Formula & Symmetry & Functional & Result \\
\hline
monoclinic YRh3As2 & C2/m & r2SCAN & electron occupation of the 4p subshell per arsenic atom 3.5; mean energy of the filled arsenic 4p states measured from the Fermi level -4.84 eV \\
tetragonal CaSn4Te5 & I4/mmm & r2SCAN+rVV10 & electron occupation of the 5s subshell per tin atom 1.9; centroid of the occupied Sn 5s PDOS (E_VBM = 0) -6.52 eV; electron occupation of the 5p subshell per tin atom 1.9; electron occupation of the 5s subshell per tellurium atom 1.8; centroid of the occupied Te 5s PDOS (E_VBM = 0) -11.64 eV; electron occupation of the 5p subshell per tellurium atom 4.5 \\
rhombohedral Ba2Pd6AgB & R-3m & r2SCAN & electron occupation of the 2p subshell per boron atom 2.3; mean energy of the filled boron 2p states measured from the Fermi level -4.72 eV \\
monoclinic Rb5Rh2O6 & C2/c & r2SCAN & electron occupation of the 4p subshell per rubidium atom 5.9; centroid of the occupied Rb 4p PDOS (E_VBM = 0) -11.10 eV; electron occupation of the 4d subshell per rhodium atom 7.1; centroid of the occupied Rh 4d PDOS (E_VBM = 0) -3.21 eV; electron occupation of the 2p subshell per oxygen atom 5.0; centroid of the occupied O 2p PDOS (E_VBM = 0) -2.92 eV \\
Sc4Cu2AgGa & R-3m & r2SCAN & electron occupation of the 4s subshell per gallium atom 1.3; mean energy of the filled gallium 4s states measured from the Fermi level -6.65 eV; electron occupation of the 4p subshell per gallium atom 2.9; mean energy of the filled gallium 4p states measured from the Fermi level -2.27 eV \\
Nb3MoS6 & P6322 & r2SCAN & electron occupation of the 4d subshell per niobium atom 4.2; mean energy of the filled niobium 4d states measured from the Fermi level -3.70 eV; electron occupation of the 4d subshell per molybdenum atom 5.2; mean energy of the filled molybdenum 4d states measured from the Fermi level -3.08 eV; electron occupation of the 3p subshell per sulfur atom 4.4; mean energy of the filled sulfur 3p states measured from the Fermi level -4.75 eV \\
rhombohedral Ca3Ni6IrB2 & R-3m & r2SCAN & electron occupation of the 3d subshell per nickel atom 8.9; mean energy of the filled nickel 3d states measured from the Fermi level -1.94 eV; electron occupation of the 5d subshell per iridium atom 8.5; mean energy of the filled iridium 5d states measured from the Fermi level -2.17 eV; electron occupation of the 2p subshell per boron atom 2.8; mean energy of the filled boron 2p states measured from the Fermi level -4.17 eV \\
HfZr2Ni4Bi2Sb2 & I-42m & r2SCAN & electron occupation of the 5d subshell per hafnium atom 3.1; centroid of the occupied Hf 5d PDOS (E_VBM = 0) -2.36 eV; electron occupation of the 4d subshell per zirconium atom 3.2; centroid of the occupied Zr 4d PDOS (E_VBM = 0) -2.42 eV; electron occupation of the 3d subshell per nickel atom 8.9; centroid of the occupied Ni 3d PDOS (E_VBM = 0) -2.03 eV \\
cubic PdBiSb & P2_13 & r2SCAN & electron occupation of the 4d subshell per palladium atom 9.2; mean energy of the filled palladium 4d states measured from the Fermi level -3.57 eV; electron occupation of the 6s subshell per bismuth atom 1.8; mean energy of the filled bismuth 6s states measured from the Fermi level -10.95 eV; electron occupation of the 6p subshell per bismuth atom 3.1; mean energy of the filled bismuth 6p states measured from the Fermi level -2.86 eV \\
hexagonal MnMoN2 & P6_3/mmc & r2SCAN & electron occupation of the 3d subshell per manganese atom 5.3; centroid of the occupied Mn 3d PDOS (E_VBM = 0) -3.19 eV; electron occupation of the 4d subshell per molybdenum atom 4.3; centroid of the occupied Mo 4d PDOS (E_VBM = 0) -4.23 eV; electron occupation of the 2p subshell per nitrogen atom 4.2; centroid of the occupied N 2p PDOS (E_VBM = 0) -5.25 eV \\
K3TlCu2F9 & C2 & r2SCAN+U & electron occupation of the 3p subshell per potassium atom 6.0; centroid of the occupied K 3p PDOS (E_VBM = 0) -12.45 eV; electron occupation of the 6s subshell per thallium atom 1.2; centroid of the occupied Tl 6s PDOS (E_VBM = 0) -4.03 eV; electron occupation of the 6p subshell per thallium atom 0.5; centroid of the occupied Tl 6p PDOS (E_VBM = 0) -4.61 eV \\
monoclinic SrAg2ZnF6 & P2_1/c & r2SCAN & electron occupation of the 4d subshell per silver atom 10; centroid of the occupied Ag 4d PDOS (E_VBM = 0) -0.78 eV; electron occupation of the 3d subshell per zinc atom 10; centroid of the occupied Zn 3d PDOS (E_VBM = 0) -3.74 eV; electron occupation of the 2p subshell per fluorine atom 5.8; centroid of the occupied F 2p PDOS (E_VBM = 0) -3.49 eV \\
triclinic Y4Ti3O12 & P-1 & r2SCAN & electron occupation of the 4d subshell per yttrium atom 1.2; centroid of the occupied Y 4d PDOS (E_VBM = 0) -2.68 eV; electron occupation of the 3d subshell per titanium atom 2.0; centroid of the occupied Ti 3d PDOS (E_VBM = 0) -3.11 eV; electron occupation of the 2p subshell per oxygen atom 4.9; centroid of the occupied O 2p PDOS (E_VBM = 0) -2.21 eV \\
rhombohedral CuSc2SbO6 & R3 & r2SCAN & electron occupation of the 5p subshell per antimony atom 1.1; centroid of the occupied Sb 5p PDOS (E_VBM = 0) -7.00 eV; electron occupation of the 2p subshell per oxygen atom 5.0; centroid of the occupied O 2p PDOS (E_VBM = 0) -4.83 eV \\
cubic MnCoPtZn & F-43m & r2SCAN & electron occupation of the 3d subshell per manganese atom 5.6; mean energy of the filled manganese 3d states measured from the Fermi level -2.99 eV; electron occupation of the 3d subshell per cobalt atom 7.9; mean energy of the filled cobalt 3d states measured from the Fermi level -2.16 eV; electron occupation of the 5d subshell per platinum atom 9.2; mean energy of the filled platinum 5d states measured from the Fermi level -3.93 eV \\
tetragonal La5In3 & I4/mcm & r2SCAN & electron occupation of the 5p subshell per indium atom 2.2; mean energy of the filled indium 5p states measured from the Fermi level -1.16 eV \\